First-principles data

crystal & functional & remark & nearest surface Zr distance from adsorbate Al [Å] & nearest-neighbour distance from adsorbate Al to surface Al [Å] & nearest surface Al distance from adsorbate I [Å] & d(Al–C) in the adsorbate [Å] & d(C–H) in the adsorbate [Å] & d(Al–I) in the adsorbate [Å] \\
\hline
Al(CH3)I on Al-terminated D0₂₃-ZrAl3(110) & rev-vdW-DF2 & some starts fell apart, so it may be short-lived & 2.81 & 2.85 & 2.78 & 1.98 & 1.10 & 2.80 \\